SCAN gives orthorhombic SnZrO<sub>4</sub> in Cmmm (1 + 1 superlattice) an electron effective mass of 0.39 m₀. RPA@r²SCAN predicts that trigonal Ag<sub>2</sub>CaSrAsP in P3m1 (1 + 1 superlattice) has a formation energy of -0.82 eV atom⁻¹.